Simulation summary

crystal & symmetry & system & functional & remark & result \\
\hline
WIn2AsO8 & Cmmm & - & MS1 & - & electronic density of states near the Fermi level (within about 0.4 eV) 0.102 states/eV per atom \\
tetragonal Sn1 V1 Zr1 & P4/nmm & - & LDA & without LO-TO splitting & highest optical phonon frequency at Γ 303 cm⁻¹ \\
cubic Co1 Hf1 Mn1 Rh1 & F-43m & - & PBEsol & - & C12 163.3 GPa; C44 89.14 GPa; largest single-site spin moment (m_max) 3.589 Bohr magnetons; Poisson's ratio from the Hill-averaged bulk and shear moduli 0.357; aggregate compressional wave velocity V_P 4.769 km s⁻¹; polycrystalline shear wave velocity 2.248 km s⁻¹ \\
BaMg2Au2 & I4/mmm & - & HSE12s & - & mean atomic volume 25.8 Å^3/atom \\
orthorhombic Ga1 Hf1 Zn2 & F222 & - & rMS-RPBEl & - & mean atomic volume 16.6 Å^3/atom \\
tetragonal Ca1 Cl4 Sr1 & P4/nmm & (2,2) superlattice & TASK & - & average electron effective mass 1.37 m₀ \\
orthorhombic P3 Sb1 Y4 & Cmmm & - & OFR2 & - & mean atomic volume 23.9 Å^3/atom \\
hexagonal Au1 Ba2 Cu1 & P6_3/mmc & - & HSE06 & - & B_0 18 GPa \\
tetragonal Ge1 N4 Si1 Zn2 & I-42m & -2% axial strain in the [001] direction & optB86b-vdW & - & calculated band gap 1.80 eV \\
CaBe & Pmma & - & r2SCAN & - & D_calc 1.568 g/cm3; mean nearest-neighbour (NN) spacing 2.512 Å; average distance from Be to its 12 nearest neighbors 3.146 Å; average distance from Ca to its 12 nearest neighbors 3.445 Å \\
monoclinic Ca1 Hg8 Sr3 & Cm & - & r2SCAN & doubtful: the reference from which the result counts may be unsound & mixing enthalpy with respect to Imma CaHg2 and Imma SrHg2 6.870 meV atom⁻¹ \\
rhombohedral Hf1 P2 Sr1 & R-3m & - & r2SCAN & - & mean atomic volume 22.7 Å^3/atom \\